First-principles data

Crystal	Space group	Case	Theory	Remark	Result
silicon-I	-	nitrogen-vacancy complex (N_Si–v_Si), spin magnetic moments of 0 and 1 μB in charge states +1 and 0, respectively	DD-r2SCAN	such barriers missed their lab check, and real ones can be far lower	ΔE_b for e⁻ capture (Marcus), initial charge state +1 0.82 eV; E_b,p (classical, CC diagram, q = 0 before capture) 0.00 eV; Marcus-theory energy barrier to hole capture, initial charge 0 0.00 eV
disordered RuO2 on Ru(0001) with an OH density of 3.8 nm⁻² (ruthenium native-oxide model)	-	reaction [C6H5N]H* + Hf(NMe2)4 → [C6H5N]Hf(NMe2)3* + HNMe2 (Hf(NMe2)4 = tetrakis(dimethylamido)hafnium) at a full inhibitor layer of aniline (bound by aniline + OH* → C6H6N* + H2O; 3.8 per nm²), less one molecule per cell,, 1.57 nm² surface unit cell	rev-vdW-DF2//r2SCAN+rVV10	not checked against measurements; its electronic state is in doubt; one patch of a glass that a learned potential made	energy of the transition state with respect to the separated reactants 0.25 eV; activation energy from the adsorbed state 1.07 eV; ΔE_rxn (separated reactants → adsorbed products) -0.87 eV; ΔE_r for non-interacting reactants going to non-interacting products -0.79 eV
gas-phase ion-pair formation e⁻ + Ir(hfac)(CO)2 → Ir(CO)2⁺ + hfac⁻ + e⁻	-	hfac: hexafluoroacetylacetonato	B2GP-PLYP-D3(BJ)//ωB97X-D3(BJ)	not checked against measurements; a ground state's spin is unsure	thermochemical threshold at 0 K 9.34 eV
Hf0.5Zr0.5O2, tetragonal, S.G. P42/nmc, cation sites 12.5% In and 12.5% Nb	-	zero stress, one Hf12Zr12In4Nb4O64 special quasirandom structure (SQS)	r2SCAN+rVV10	-	density 7.861 g cm⁻³
isolated neutral H–Bi atom pair	-	most stable electronic state found, E = 0 for the dissociated atoms	scalar-relativistic ωB97M-V	not checked against measurements; lacks spin-orbit coupling, which matters here	pair potential V(r) at r = 0.5 Å 151.3 eV; pair potential V(r) at r = 0.6 Å 87.07 eV; pair potential V(r) at r = 0.7 Å 52.49 eV; pair potential V(r) at r = 0.8 Å 32.30 eV; pair potential V(r) at r = 0.9 Å 19.72 eV; pair potential V(r) at r = 1 Å 11.60 eV
gas-phase dissociative ionization e⁻ + AlMe2(SiCl3) → AlMe2 + SiCl3⁺ + 2 e⁻	-	-	r2SCAN-D4//ωB97X-D3(BJ)	not checked against measurements	thermochemical threshold at 0 K 10.91 eV
Yb-doped wurtzite GaN with Yb on 25% of cation sites	-	stress-free, Ga36Yb12N48 SQS supercell, one configuration, monodomain	HSE06	the same calculation in r2SCAN+rVV10 missed its lab check	d33 9.9 pm/V; d31 -4.2 pm/V; d15 -3.7 pm/V; effective piezoelectric coefficient d33,f of a clamped film along c 6.10 pm/V
the gas-phase reaction Si(CH3)3(N(CH3)2) + B(OH)(OSiH3)2 → Si(CH3)3(OB(OSiH3)2) + HN(CH3)2	-	second reactant: a molecular model of boron's hydroxyl; surface modeled: silica	ωB97M-V//ωB97X-D3(BJ)	-	Eckart tunnelling correction κ for the highest-energy TS at 100 °C 1; Eckart tunnelling correction κ for the highest-energy TS at 200 °C 1; Eckart tunnelling correction κ for the highest-energy TS at 300 °C 1; Eckart tunnelling correction κ for the highest-energy TS at 400 °C 1
a regular In-O bond near the interface of amorphous SiO2 on amorphous InGaZnO4	-	1.8 Å into the amorphous InGaZnO4 from interface 1, total charge 0, reaction: among the atoms of In-O + HF, a step that breaks In-O, In-O, Zn-O, Zn-F, Zn-O and O-H and forms In-O, In-F, Zn-O, Zn-O and O-H	r2SCAN+rVV10 + transition-state theory with a kT/h prefactor	one path at one site in one model; a more direct path may be much lower; may include a change elsewhere in the stack; not checked against measurements	log10 of the zero-point-energy-corrected forward reaction frequency in Hz (s⁻¹) at 125 °C 0.2; log10 of the zero-point-energy-corrected forward reaction frequency in Hz (s⁻¹) at 400 °C 5.6; log10 of the ZPE-corrected reverse rate constant in s⁻¹ at 125 °C -0.2; log10 of the ZPE-corrected reverse rate constant in s⁻¹ at 400 °C 5.4
dried amorphous SiO2, with strained, exposed Si and 1.4 free OH per nm²	-	reaction BCl3 → BCl2* + Cl*, 1.45 nm² cell	ωB97M-V//r2SCAN+rVV10 with a CCSD(T) cluster correction	r2SCAN+rVV10 missed its lab check on barriers; one patch of a glass that a learned potential made; the slab has a lower form	energy of the transition state with respect to the separated reactants -0.24 eV
an isolated pair of neutral Si and V atoms	-	lowest electronic state found, head-on collision, by centre-of-mass energy	scalar-relativistic LDA	not checked against measurements	minimum interatomic separation R_min in a collision at 1 eV 1.606 Å; minimum interatomic separation R_min in a collision at 3 eV 1.527 Å; minimum interatomic separation R_min in a collision at 10 eV 1.360 Å; minimum interatomic separation R_min in a collision at 30 eV 1.146 Å; minimum interatomic separation R_min in a collision at 100 eV 0.909 Å; minimum interatomic separation R_min in a collision at 300 eV 0.668 Å
bixbyite In2O3	Ia-3	Re on In's site, in its lowest form at each charge	r²SCAN	the supercell may bias an open shell's anisotropy; not checked against measurements	minimum principal component of the elastic dipole tensor, charge state +1, Fermi level at the valence band maximum (positive for expansion) -4.1 eV; middle eigenvalue of the elastic dipole tensor, charge state +1, E_F at the valence band maximum (positive for lattice expansion) -3.8 eV; maximum eigenvalue of the elastic dipole tensor P_ij for q = +1 and E_F = E_VBM (positive = expansive) -3.8 eV
Cl at the Σ3 (111)[1-10] symmetric tilt grain boundary (coherent twin) in fcc Ir	-	substituting for Ir, 3.12 solute atoms per nm²	PBEsol + Landauer transport	the same calculation in r2SCAN missed its lab check on pure metals' clean boundaries; may not be converged	solute contribution to the specific grain boundary resistance 0.251 fΩ m²; Sharvin-corrected specific resistance 0.348 fΩ m²; mean electron reflectance 39.9 %; Landauer conductance per unit area 1.148 ×10¹⁵ S/m²
Co(0001), with a full layer of H in fcc hollows	-	reaction SiMe3(NMe2) → SiMe3* + NMe2* (with further changes of bonds; SiMe3(NMe2) = (dimethylamino)trimethylsilane), 0.84 nm² cell	RPBE//r2SCAN+rVV10	r2SCAN+rVV10 missed its lab check on barriers	activation energy from the adsorbed state 3.22 eV; energy of the transition state with respect to the separated reactants 3.59 eV
the aqueous oxidation of the Si-H bond of Si(OSiH3)(SiH3)2-H (a cluster model of silicon's native oxide) by HO2⁻	-	3 further explicit waters, etchant at 1 mol/L, multistep oxidation	PBE0-D3(BJ)/SMD//B3LYP-D4	this method missed its lab check; the change with temperature is unreliable	base-10 logarithm of the per-bond Eyring rate in s⁻¹ at 80 °C and an etchant concentration of 1 mol L⁻¹ 4.9
the reaction N(CH3)3* → CH3N(CH2)CH3* + H* on Al-terminated Al3Ta(110)	-	-	harmonic transition-state theory on rev-vdW-DF2	this method missed its lab check on barriers; a lower minimum than the products' lies just after the saddle	common logarithm of the rate constant of the back reaction in s⁻¹ per site, at 300 °C and unit coverages 2.9
aqueous equilibrium [BaCl(H2O)7]⁺ + H2O ⇌ [BaCl(OH)(H2O)7] + H⁺	-	-	PBE0-D3(BJ)/SMD//B3LYP-D4 with no outer waters and a literature proton hydration energy	the same calculation in ωB97M-V/SMD missed its lab check; the method's mean absolute error on like measurements is 4.1 log units	pK_a at 25 °C 17.8
a-InGaZnO (In:Ga:Zn = 1:3:2)	-	Ga atom (bonded to 4 O; 3.94 Å from the defect) at an O vacancy holding one H (charge -1; as H on metal; the missing O was bonded to 1 In and 2 Ga; nearest metals Ga at 1.8 Å, Ga at 2.0 Å, Ga at 2.8 Å, In at 3.0 Å and Zn at 3.3 Å)	r²SCAN	not checked against measurements; a learned potential made the glass; metals trap two of the electrons, and in HSE06 such forms are almost never as stable as charge +1; includes a lasting rearrangement of the glass; without the cell's charged background, about 0.2 eV higher per unit of positive charge; with the core hole its sign may differ	initial-state Ga 1s core-level binding energy shift relative to the Ga average in the defect-free film 0.20 eV; initial-state Ga 1s core-level shift (CLS) from the same atom's binding energy in the pristine structure -0.15 eV
amorphous InGaZnO4 of low density (5.24 g/cm³)	-	O atom (bonded to 1 In, 1 Ga and 1 Zn; 2.67 Å from the defect) at interstitial H (charge -1; as H on metal; nearest metals Zn at 1.6 Å, Zn at 1.7 Å, In at 3.3 Å, Zn at 3.4 Å and Zn at 3.4 Å)	LAK on r2SCAN geometries	such values missed their lab check; a learned potential made the glass; usually not the lowest form at this charge	¹⁷O quadrupole coupling constant (C_Q) 4.36 MHz
amorphous oxide of In and Zn in the atomic ratio 1:5	-	Zn atom (bonded to 5 O; 3.58 Å from the defect) at an O vacancy holding one H (charge +1; as H on metal; the missing O was bonded to 4 Zn; nearest metals Zn at 1.8 Å, Zn at 1.8 Å, Zn at 2.4 Å, Zn at 2.9 Å and Zn at 3.1 Å)	LAK on r2SCAN geometries	such values missed their lab check; a learned potential made the glass	⁶⁷Zn C_Q 19.6 MHz
gas-phase reaction AlH2(iPr-amd) → AlH(CH3CH(CH3)NC(CH2)NCH(CH3)CH3) + H2	-	iPr-amd: N,N'-diisopropylacetamidinate	CCSD(T)//PBE0-D3(BJ)	not checked against measurements	enthalpy change for the reaction at 298 K 156.7 kJ/mol
overall reaction Ru(CH2CHCHCH2)(CO)3(g) + 11 H2O(g) → Ru(s) + 7 CO2(g) + 14 H2(g)	-	-	r2SCAN+rVV10//rev-vdW-DF2	this method missed its lab check, putting depositions too far uphill	electronic contribution to the reaction energy 4.74 eV; Gibbs free energy change at 200 °C for gaseous reactants and products each at 1 bar -2.06 eV; Gibbs free energy change at 300 °C for gaseous reactants and products each at 1 bar -2.98 eV; Gibbs free energy change at 400 °C for gaseous reactants and products each at 1 bar -3.92 eV
aqueous-phase deprotonation step [Si(H3SiO4)2(OH)2] → [Si(H2SiO4)(H3SiO4)(OH)2]⁻ + H⁺	-	ligand, in any protonation state: silicate	ωB97M-V/SMD//B3LYP-D4 with 12 explicit outer waters plus a DLPNO-CCSD(T) correction found without them	the same calculation in ωB97M-V/SMD missed its lab check; the method's mean absolute error on like measurements is 1.9 log units	pK_a at 25 °C 5.2
ferroelectric orthorhombic hafnium oxide	-	palladium on the hafnium site (Pd_Hf)	G0W0 from r2SCAN + r2SCAN relaxation energies	less sure for a partly filled d or f shell; the host's gap may be too narrow; not converged with the cell's size; not checked against measurements	(0/-) charge transition level above the VBM 2.10 eV; (3-/4-) charge transition level above the VBM 4.43 eV